Simulation summary

We ran r2SCAN+rVV10 on the band of the rock of CH3 bonded to C (mixed with the skeletal bend at N bonded to two C and Hf; skeletal bend at Hf bonded to three N and O; the 3rd highest in wavenumber of 3 such; one mode per cell) at the reacting site before the step O-H* + O-Hf(NEtMe)3* → (O)2Hf(NEtMe)2* + HNEtMe (earlier: Hf(NEtMe)4 binds at O-H and loses NEtMe as HNEtMe) on amorphous SiO2 with 4.1 OH per nm² (1.5 nm² cell) (remark: one small patch, and a learned potential made the glass) and found that its portion of the band attributable to the stated motion is 31 %. When the band of the wag of GeH2 bonded to two Si (mixed with the twist of GeH2 bonded to two Si; one mode per cell) at the reacting site before the step H* + H* → H2(g) (with one atom from each of two neighbouring top atoms that aren't dimerised (SiH-H and GeH-H); each site atom also has an outer H) on (2×1) phase of H-covered Si(001) (2.4 nm² cell) is calculated with r2SCAN+rVV10, the portion of the band attributable to the stated motion is 76 %.